{"formula": "LaNi2Al2", "sg": "P4/nmm", "case": "fixed LaPd2Al2 cell", "xc": "PBEsol", "density of states within about 0.2 eV of the Fermi level [states/eV per atom]": 0.863}